First-principles data

Mg2AuAg (Fm-3m), (110) surface, 4.6 Å film by SevenNet-l3i5 (machine-learned potential) -> surface energy 0.67 J m-2
K3WO3F3 (R3), N substituting for O, 1 in 9 by HSE06 -> lattice parameter a 6.257 angstrom, c-axis lattice parameter 15.58 angstrom, average nearest-neighbor distance at the doped site 1.844 angstrom, relative change in volume per atom 0.868 %
HfZr2Rh2NiAl3 (Amm2) by HSE06 (remark: doubtful: it includes the strain energy of another functional's geometry) -> E$_{f}$ -0.93 eV/atom
CsLiMgS2 (I-4m2), neutral Li vacancy, 25-atom cell by r2SCAN -> total spin magnetic moment of the cell 1 Bohr magnetons, highest spin magnetic moment among all atomic sites 0.150 Bohr magnetons
InAg$_{2}$Ca (P6$_{3}$/mmc, no. 194) by PBEsol -> DOS near E$_{F}$ (about ±0.2 eV) 0.423 states/eV per atom, Voigt–Reuss–Hill shear modulus 26.68 GPa, VRH Young's modulus 70.30 GPa, elastic tensor component C$_{11}$ 112.0 GPa, elastic tensor component C$_{12}$ 56.81 GPa, elastic tensor component C$_{13}$ 37.43 GPa
D022 VPt3 (I4/mmm), Au substituting for Pt (site 1 of 2), 1 in 24 by LDA -> DOS near E$_{F}$ (about ±0.4 eV) 0.937 states/eV per atom, spin polarization around the Fermi energy 14.89 %, total spin magnetic moment of the cell 3.213 Bohr magnetons, highest spin magnetic moment among all atomic sites 0.608 Bohr magnetons
B3 ZnO, Fe-for-Zn substitution, 1 in 16 by r2SCAN (remark: doubtful: the run may have ended in a false, metastable or unconverged electronic or spin state) -> average of the 4 shortest interatomic distances from the doping site 1.948 angstrom
(010) Al$_{2}$Zn$_{2}$Mg$_{7}$ surface (C2/m, no. 12), 8.2 Å film by PBEsol -> work function 3.53 eV
K$_{3}$TeH (Pm$\bar{3}$m, no. 221), neutral interstitial H, 40-atom cell, from the pure elements by PET-OMat-S (machine-learned potential) -> defect formation enthalpy ΔH$_{f}$ 1.63 eV
Ti$_{5}$Si$_{3}$ (I4/mcm, no. 140), neutral B interstitial defect, 32-atom cell, Si-rich by PET-OMAD-S (machine-learned potential) -> defect formation enthalpy ΔH$_{f}$ 0.44 eV
Zr4I4Br3Cl (P1) by r2SCAN+D3(BJ) -> reciprocal of the direction-averaged inverse hole effective mass 0.976 mₑ, Voigt–Reuss–Hill shear modulus 15.84 GPa, VRH Young's modulus 39.21 GPa, ΔH$_{mix}$ relative to ZrICl (Cm) and ZrIBr (Cm) 1.250 meV/atom, Poisson's ratio from the Hill-averaged bulk and shear moduli 0.238
(100) BiCuTlCl$_{6}$ surface (C2, no. 5), 13.8 Å film by HSE06 -> E$_{vac}$ − E$_{CBM}$ 5.35 eV
HfTaS2Se2 (P-3m1, no. 164), substitutional I on the Se site, 1 in 8 by r2SCAN+D3(BJ) -> lattice parameter a 3.601 angstrom, c-axis lattice parameter 12.27 angstrom, average of the 3 shortest interatomic distances from the doping site 2.939 angstrom, relative change in volume per atom 3.529 %
W$_{3}$V (Fm$\bar{3}$m, no. 225), neutral W vacancy defect (next to 8 W), 32-atom cell by PBEsol -> DOS near E$_{F}$ (about ±0.4 eV) 0.590 states/eV per atom
(001) scheelite-type RbO$_{4}$I surface, 6.5 Å film by r2SCAN -> computed minimum direct band gap 3.474 eV
1T-TiTe$_{2}$ by r2SCAN -> DOS near E$_{F}$ (about ±0.4 eV) 0.461 states/eV per atom
Ga$_{2}$In$_{2}$MgBa (P$\bar{3}$m1, no. 164) by LDA (remark: doubtful: it includes the strain energy of another functional's geometry) -> E$_{f}$ -0.35 eV/atom
Nb$_{3}$Ti$_{5}$C$_{2}$N$_{6}$ (Pm, no. 6) by r2SCAN -> lattice parameter a 5.316 angstrom, length of lattice vector b 3.051 angstrom, c-axis lattice parameter 10.14 angstrom
ZrCd (P4/nmm), (001) surface, 8.9 Å film by HISS -> computed band gap E$_{g}$ 0.00 eV
Zn$_{2}$PdTi (F$\bar{4}$3m, no. 216) by LDA -> DOS near E$_{F}$ (about ±0.4 eV) 0.496 states/eV per atom
Nb$_{5}$Se$_{4}$ (I4/m, no. 87) by r2SCAN (remark: doubtful: the average over energy may be far from the value at the Fermi level itself, and can even change the other way) -> DOS near E$_{F}$ (about ±0.4 eV) 0.529 states/eV per atom
Pd$_{6}$ScLa (P4/mmm, no. 123), neutral Sc vacancy defect, 32-atom cell, from the pure elements by rVV10 (remark: doubtful: it includes the strain energy of another functional's geometry) -> defect formation enthalpy ΔH$_{f}$ 4.57 eV
ordered In$_{0.2}$Ga$_{0.8}$P (I$\bar{4}$, no. 82) by HSE06 -> computed largest energy gap near the Fermi level 2.326 eV, computed occupied-unoccupied gap 2.326 eV
(110) NiRh$_{5}$Ir$_{4}$ surface (P4/mmm, no. 123), 7.6 Å film by HSE06 (remark: doubtful) -> work function 5.13 eV